DFT results

| formula | symmetry | method | lowest q = 0 optical phonon frequency ν_opt (minus sign if imaginary) [cm-1] |
|---|---|---|---|
| Hg4SSeTe2 | No. 123 | SevenNet-l3i5 (machine-learned potential) | -68.73 |